Cu1 Ga1 Ti6 in P6̄m2, No. 187 by DFT-r2SCAN => crystal density 5.46 g/cc, energy relative to competing phases 60 meV/atom, E_coh 4.51 eV per atom, DOS at EF 0.72 per eV per atom
Ni4 P2 Sc1(211) slab in P4₂/mnm, No. 136, non-spin-polarized by DFT-r2SCAN => surface energy σ 1.8 J m⁻²
Ca3 La2 N4 in C2/m, No. 12 by DFT-r2SCAN => formation energy from the elements -1.2 eV per atom
As4 La2 Sr3 in Cmc2₁, No. 36 by DFT-r2SCAN => mean atomic volume 33 A^3/atom
Cu1 Fe2 Se4 Tl1 in P3₁, No. 144 by HSEsol => mean atomic volume 24 A^3/atom
P₂O₅ (phosphoric anhydride) in Pnma, No. 62 by DFT-HSE06 => calculated Eg 7.3 eV; vs experiment: P2O5 (amorphous): optical gap 8.6 eV (UV absorption edge)
BaTi(BO₃)₂ (barium titanium borate) in R3̄m, No. 166 by r2SCAN+rVV10 => formation energy from the elements -3.1 eV per atom
SrW5Ge3 in P4/mmm by DFT-r2SCAN => magnetic moment per atom 0.0 μB/atom